{"compound": "a-Al2O3 (7.2 OH/nm²)", "system": "Mo(CO)6 adsorbed on a full inhibitor layer of trimethoxy(phenyl)silane (bound by SiPh(OMe)3 + H* → SiC8H11O2* + CH4O; 1.8 per nm²), less one molecule per cell,, 1.11 nm² cell", "method": "transition-state theory on HSE06-D3(BJ)//r2SCAN+rVV10", "remark": "not checked against measurements; one patch of a glass that a learned potential made; the slab has a lower form; with estimated vibrations", "Arrhenius activation energy of molecular desorption at 250 °C [eV]": 0.82, "log10 of the molecular desorption rate constant in s⁻¹ at 150 °C": 7.6, "log10 of the molecular desorption rate constant in s⁻¹ at 250 °C": 9.5, "log10 of the molecular desorption rate constant in s⁻¹ at 350 °C": 10.8}
{"compound": "a-SiO2 (4.1 OH/nm²)", "system": "reaction O-[C5H10F3Si]* + MoO2Cl2 → O-MoOCl2(O[C5H10F3Si])* at a full inhibitor layer of (dimethylamino)dimethyl(3,3,3-trifluoropropyl)silane (bound by SiMe2(C2H4CF3)(NMe2) + H* → SiC5H10F3* + C2H7N; 2.1 per nm²), less one molecule per cell,, 1.45 nm² cell", "method": "rev-vdW-DF2//r2SCAN+rVV10", "remark": "not checked against measurements; one patch of a glass that a learned potential made; the slab has a lower form", "energy of the transition state with respect to the separated reactants [eV]": 1.03, "transition-state energy relative to the adsorbed state [eV]": 1.65, "reaction energy with the products still adsorbed, referenced to the separated reactants [eV]": -0.43}
{"compound": "W(110), with half a layer of O in threefold hollows (2×1)", "system": "reaction Ru(tmm)(CO)3 → C7H5O3Ru* + H* (by C-H scission, on the surface's metal atoms; Ru(tmm)(CO)3 = tricarbonyl(trimethylenemethane)ruthenium), 1.13 nm² cell, gas at 10 Pa", "method": "transition-state theory on r2SCAN+rVV10", "remark": "this method missed its lab check on sticking probabilities; a bond of the adsorbed molecule is much longer than in the gas; a lower, reacted state exists; a structure isn't fully relaxed; the saddle may be that of another motion", "Arrhenius activation energy of the surface reaction starting from the adsorbed state at 250 °C [eV]": 1.18, "log10 of the pre-exponential factor for the reaction from the adsorbed state in s⁻¹ at 250 °C": 14.7, "log10 k_fwd (k_fwd in s⁻¹, adsorbed reactant) at 250 °C": 3.3}
{"compound": "pristine TiN(100)", "system": "reaction [C4H10N]* + Mo(CO)6 → [C4H10N]Mo(CO)5* + CO at a full inhibitor layer of butylamine (bound by BuNH2 → C4H10N* + ½ H2; 5.6 per nm²), less one molecule per cell,, 1.78 nm² cell", "method": "r2SCAN+rVV10", "remark": "not checked against measurements; from a constrained structure, not a true saddle", "energy of the transition state with respect to the separated reactants [eV]": 1.25, "transition-state energy relative to the adsorbed state [eV]": 1.73}